Calculations on an AbbA AcB-stacked antiparallel heterobilayer of CdCl2 on GaSe (sites lettered from the bottom, anions in capitals, strained to a common lattice) with HSE06-D3(BJ) on r²SCAN+rVV10 geometries (remark: not checked against measurements; sensitive to the layer spacing, which this method didn't relax) yield an energy relative to AbbA BaC stacking of 80.34 meV per unit cell.
Calculations on a bilayer of HfSSe (Se-Hf-S from the bottom) on GaSe midway between AbbA BaC and AbbA CbA stacking (sites lettered from the bottom, anions in capitals, strained to a common lattice) with optB86b-vdW (remark: not checked against measurements; sensitive to the choice of valence shells) yield an energy relative to AbbA BaC stacking of 7.27 meV per unit cell and an interlayer spacing between the facing atomic planes of 3.260 Å.
With optB86b-vdW, we obtain for a bilayer of SnSSe (Se-Sn-S from the bottom) on GaSe midway between AbbA BaC and AbbA CbA stacking (sites lettered from the bottom, anions in capitals, strained to a common lattice) (remark: not checked against measurements; sensitive to the choice of valence shells) an energy relative to AbbA BaC stacking of 14.02 meV per unit cell and an interlayer spacing between the facing atomic planes of 3.262 Å.